Calculated properties

Compound & Symmetry & Theory & Permittivity at 633 nm (ε1) & Permittivity at 633 nm (ε2) \\
\hline
BCaNRh & P4/nmm, No. 129 & DFT-r2SCAN & 0.70 & 8.4 \\
BiS$_{4}$Sn$_{2}$ & R$\bar{3}$m, No. 166 & r²SCAN+rVV10 & 17 & 11 \\